Si dangling bond with three O back bonds near the interface of SiO2 on 4H-SiC{0001} polar faces, 4.6 Å into the amorphous SiO2 from interface 1, the Si face, (0001), of 4H-SiC against SiO2, total charge 0, reaction: Si-H + H2S → Si-SH + H2
functional: RPBE
remark: one path at one site in one model; an end point may not be fully relaxed; not checked against measurements
forward barrier: 1.69 eV

As dangling bond with mixed Al/Ga/In back bonds (one of each) near the As-terminated In0.5Ga0.5As(001)/Al2O3 interface, 1.1 Å into the In0.5Ga0.5As from interface 1, the upper As-terminated (001) face of In0.5Ga0.5As against Al2O3, total charge 0, reaction: among the atoms of As• + NH3, a step that breaks As-As and N-H and forms As-H and As-N
functional: RPBE
remark: one path at one site in one model; a more direct path may be much lower; not checked against measurements
forward barrier: 1.04 eV
reverse barrier: 0.31 eV